DFT-HSE06 gives ordered SnSe0.5S0.5 (space group Pmc21) a theoretical band gap of 1.03 eV.
DFT-r2SCAN gives AlB2-type YB2 (space group P6/mmm) a spread of the superconducting gap over the Fermi surface in r2SCAN, with any correction for spin-orbit coupling of 76 %, a London penetration depth without defects in r2SCAN, with any correction for spin-orbit coupling of 45 nm, a coherence length without defects in r2SCAN, with any correction for spin-orbit coupling of 739 nm, a product of λ and the phonons' mean square energy in r2SCAN, with any correction for spin-orbit coupling of 1009 meV² and a logarithmic mean energy of the phonons that couple in r2SCAN, with any correction for spin-orbit coupling of 39.2 meV.
an optimally tuned hybrid (PBE-based) gives SrCdO2 (space group R-3m) a tuned share of exact exchange at short range of 21.2 % and a spread of the Wannier function that it's tuned on of 1.65 Å².
r2SCANh predicts that Ba2Pb2Ti3GeO12 (space group R3m) has a theoretical band gap with spin-orbit coupling of 3.40 eV, a density of 7.38 g/cm³ and an energy above competing phases of 46 meV/atom.
DFT-HSE06 predicts that chalcopyrite BeSiAs2 (space group I-42d) has a theoretical least direct gap of 1.66 eV.
r2SCAN+rVV10 predicts that NiAs-type MgSe has a shear modulus of 39 GPa and a Young's modulus of 98 GPa.
DFT-r2SCAN predicts that AlCr(BO3)2 (space group R-3) has a density of 3.94 g/cm³, an energy above competing phases of 1 meV/atom and a cohesive energy of 6.39 eV/atom.
r2SCAN+rVV10 predicts that LiNa2Cl2 (space group P-3m1) has a formation energy of -1.66 eV per atom.
r2SCAN, for the best-conducting or the mean polarisation predicts that Rb3Te (space group Pnma) (wavelength: 555, thickness: 200) has a photon energy at which transitions between bands give an ε2 of 1 for the best-conducting or the mean polarisation of 0.48 eV.
isotropic Eliashberg theory in r2SCAN gives CaC7 (space group Cmmm) (spin-orbit: if heavy) a superconducting temperature by isotropic Eliashberg theory in r2SCAN, with any correction for spin-orbit coupling of 17.3 K.
DFT-r2SCAN gives AgCu7P16 (space group P1) (temperature: 300) a lattice thermal conductivity in its best direction at 300 K by the Boltzmann equation in r2SCAN of 0.93 W/(m K), a mean lattice thermal conductivity with one isotope of each element at 300 K by the Boltzmann equation in r2SCAN of 0.73 W/(m K), a share of the heat-carrying phonons' scattering that is by four-phonon collisions at 300 K by the Boltzmann equation in r2SCAN of 21.0 %, a free path beyond which half of the heat is carried at 300 K by the Boltzmann equation in r2SCAN of 7.1 nm, a lattice thermal conductivity along a at 300 K by the Boltzmann equation in r2SCAN of 0.67 W/(m K) and a lattice thermal conductivity along b at 300 K by the Boltzmann equation in r2SCAN of 0.65 W/(m K).
r2SCAN+rVV10, from the optical spectrum gives Sn4InSb7 (space group P-3m1) a plasma energy of the free electrons of 4.63 eV.